Calculated properties

Within r2SCAN+rVV10, a single Cu adatom on a pseudomorphic Zn overlayer two atomic layers thick on Cu(111) (remark: the adatom is metastable, as it's lower once it enters or rearranges the surface; the added element's arrangement is assumed) is found to have a nearest-neighbour distance to Zn at the preferred adsorption site of 2.32 angstrom, an adatom height at the lowest-energy site, relative to the outermost atom of the clean surface of 1.56 angstrom, a Bader charge in the ground-state adsorption site of -0.02 e and an absolute Hirshfeld spin moment of the adatom at its most stable site of 0.00 μ_B.